Simulation summary

Task: estimate the LAK on r2SCAN geometries result for Mo-doped Zn2SnO4 (P4122), 12.5% Mo_Zn, 3.1×10²¹ cm⁻³ (neutral dopant in a periodic supercell, site coordinated by 6 O, undoped r2SCAN lattice parameters, without SOC) (remark: not checked against measurements; the valence band edge is ill-defined).
Answer: calculated mean energy of the majority-spin Mo d level in the gap (above the valence band edge) 1.68 eV, calculated bottom of the majority-spin Mo d level in the gap (above the valence band edge) 1.31 eV, calculated top of the majority-spin Mo d level in the gap (above the valence band edge) 1.89 eV, filling of the majority-spin Mo d level in the gap 100 % and share on Mo of the majority-spin Mo d level in the gap 78 %